HSE06 + one-dimensional multiphonon theory predicts that Cu replacing Si (Cu_Si) in 3C-silicon carbide (F-43m) (spin magnetic moments of 3 and 2 μB in charge states 0 and -1, respectively) (remark: the spin is unsure; the carrier changes its orbital on the way; from an extrapolated curve; other routes probably dominate; such values missed their lab check badly, and real capture can be far faster) has a direct nonradiative multiphonon electron capture cross section at T = 300 K, initial charge state 0 of 6.1e-18 cm², a direct nonradiative multiphonon electron capture cross section at T = 150 K, initial charge state 0 of 5.3e-18 cm², a direct nonradiative multiphonon electron capture cross section at T = 450 K, initial charge state 0 of 9.1e-18 cm², a nonradiative electron capture coefficient at 300 K, direct multiphonon emission, for a center initially in charge state 0 of 1.3e-10 cm³/s, a thermal activation energy of σn near 300 K, electron capture at q = 0 of 0.02 eV and a direct MPE hole capture cross section at 300 K (initial charge -1) of 3.7e-20 cm².
DD-r2SCAN + one-dimensional multiphonon theory with HSE06 coupling predicts that a pair made of La replacing Zr and an O vacancy defect (La_Zr–Vac_O) in ordered Hf0.5Zr0.5O2 (Pc) (O site, CN = 1 Hf + 2 Zr, ⟨d⟩ = 2.11 Å, M = 1 μB (q = 0) and 0 μB (q = -1)) (remark: such values missed their lab check badly, and real capture can be far faster) has a direct nonradiative multiphonon electron capture cross section at T = 300 K, initial charge state 0 of 4.2e-16 cm².